First-principles data

| formula | space group | system | method | remark | result |
|---|---|---|---|---|---|
| GaAl$_5$GeBN$_8$ | P1 | close pair | HSE06 | doubtful: it includes the strain energy of another functional's geometry | pair interaction energy (negative = attractive) -1.250 eV |
| MgCu$_2$SiTeS$_3$ | Pmn2$_1$ | - | PBEsol | doubtful | hole effective mass (harmonic mean over directions) 0.655 m_e |
| GeSiO$_4$ | Pc | neutral Si-on-Ge antisite, 24-atom cell, from the pure elements | PBEsol+D3(BJ) | doubtful: it includes the strain energy of another functional's geometry | E$_{form}$ -3.52 eV |
| Ba4Cu3O6Se | Im-3m | neutral Ar interstitial, 28-atom cell, from the pure elements | MACE-MPA-0 (machine-learned potential) | - | E$_{form}$ 1.49 eV |
| MgY$_4$In$_3$ | I4/mmm | (100) face, 5.2 Å film | r2SCAN | - | WF 3.57 eV |
| Y$_2$NiAs$_2$ | P6$_3$/mmc | substitutional Er on the Y site, 1 in 12 | MS1 | - | average DOS within approximately ±0.4 eV of the Fermi level 0.382 states/eV per atom; spin polarisation in the vicinity of the Fermi level -28.38 %; total magnetization of the cell 2.873 Bohr magnetons; largest atomic spin magnetic moment 2.811 Bohr magnetons |
| Sr$_2$Ag$_4$TeS$_3$ | Amm2 | - | r2SCAN | doubtful: the cell and its end members may not have kept one structure | formation energy referenced to the I4/mmm phases of SrAg$_2$Te$_2$ and SrAg$_2$S$_2$ 25.03 meV per atom |
| V$_2$TaNb$_2$C$_5$ | C2/m | neutral C vacancy (next to 2 Nb and 4 V), 30-atom cell, from the pure elements | HSE06 | doubtful: it includes the strain energy of another functional's geometry | E$_{form}$ -0.39 eV |
| Zr$_3$Ti$_4$NiSi$_8$ | Pm | neutral Zr vacancy (site 2 of 3), 32-atom cell | r2SCAN+SOC | - | average DOS within approximately ±0.4 eV of the Fermi level 0.474 states/eV per atom |
| Ti$_5$Si | R32 | (10$\bar{1}$0) face, 5.7 Å film | MACE-MPA-0 (machine-learned potential) | - | specific surface energy 1.79 J/m^2 |
| WNi$_2$ | Immm | - | PET-OMat-S (machine-learned potential) | - | Hill shear modulus 102.6 GPa; VRH Young's modulus 269.8 GPa; Hill-averaged Poisson ratio 0.314; longitudinal wave speed c$_L$ in a polycrystal 5.308 km s⁻¹; polycrystalline shear wave velocity 2.762 km s⁻¹; elastic-constant Debye temperature T$_D$ 397.6 K |
| Ti$_2$Co | - | (001)-oriented film, about 10 Å thick ({100} on the underlying cubic axes), with Zr for the outermost Ti | HSE12s | - | computed energy band gap 0.00 eV |
| ScRu$_2$CoGa$_4$ | R$\bar{3}$m | (11$\bar{2}$0) face, 10.6 Å film | r2SCAN+rVV10 | - | average DOS within approximately ±0.2 eV of the Fermi level 0.542 states/eV per atom |
| Zr$_3$O | R$\bar{3}$c | substitutional Pb on the Zr site, 1 in 24 | mBEEF | doubtful: it includes the strain energy of another functional's geometry | substitutional energy 1.08 eV |
| Ba$_3$NiN$_2$O | P4/mmm | neutral O vacancy, 28-atom cell | r2SCAN+rVV10 | doubtful: the moment doesn't fit the electron count, so bands are partly filled on this k-mesh | total magnetization of the cell 6.218 Bohr magnetons; largest atomic spin magnetic moment 0.996 Bohr magnetons |
| Ca$_2$AsI | R$\bar{3}$m | (11$\bar{2}$0) face, 6.5 Å film | AM05 | - | valence band maximum below the vacuum level 3.27 eV |
| WV$_3$Se$_8$ | Cm | two-dimensional crystal, 1 layer | r2SCAN+D3(BJ) | - | WF 5.69 eV |
| ScHfCoZn | P4mm | (110) surface, 6.7 Å film | HSE06 | - | computed energy band gap 0.00 eV |
| Ag9Ga2Sn | P4/mmm | Cd substituting for Ag (site 2 of 4), 1 in 18 | HSE06 | doubtful | average DOS within approximately ±0.4 eV of the Fermi level 0.241 states/eV per atom |
| InSbS | C2/m | two-dimensional crystal, 2 layers | mTASK | - | hole effective mass (harmonic mean over directions) 2.086 m_e |
| Cd2MgZnTe4 | Amm2 | - | PET-OMAD-S+D3(BJ) (machine-learned potential) | - | average volume per atom 31.1 Å^3/atom |
| TiMnIrGe | F$\bar{4}$3m | (110) face, 6.3 Å film | PBEsol | - | specific surface energy 2.12 J/m^2 |
| Hf6PtIn2 | P-62m | - | PBEsol | - | average DOS within approximately ±0.4 eV of the Fermi level 0.935 states/eV per atom |
| CaYAgS$_3$ | P2$_1$/m | - | r2SCAN | - | ΔE$_f$ -1.82 eV/atom |
| Hf$_5$C$_4$N | C2/m | neutral Hf vacancy (next to 4 C and 2 N), 30-atom cell, from the pure elements | SevenNet-l3i5 (machine-learned potential) | - | E$_{form}$ 6.29 eV |
| SnGeSeTe | Cc | (010) surface, 4.2 Å film | LDA | - | computed energy band gap 0.78 eV |
| MgScZr | - | (100) film, about 8 Å thick | SCAN+rVV10 | - | WF 3.25 eV |
| HfRu$_3$C | Pm$\bar{3}$m | substitutional Sc on the Hf site, 1 in 8 | r2SCAN+SOC | - | average DOS within approximately ±0.4 eV of the Fermi level 0.305 states/eV per atom |
| SnSi$_7$Ge$_8$ | P$\bar{4}$m2 | substitutional B on the Si site (site 3 of 4), 1 in 14 | r2SCAN | - | substitutional energy 0.92 eV |
| Mg$_4$Sb$_2$N | I4/mmm | - | HSE06 | - | average DOS within approximately ±0.4 eV of the Fermi level 0.329 states/eV per atom |
| Pt$_3$Ag$_2$ | - | (0001)-oriented film, about 12 Å thick, with Cu for the outermost Pt | r2SCAN | - | WF 4.65 eV |
| Mo4Cr3 | P6/mmm | neutral Mo vacancy (15-fold site), 28-atom cell, Cr-rich | r2SCAN | - | E$_{form}$ 4.23 eV |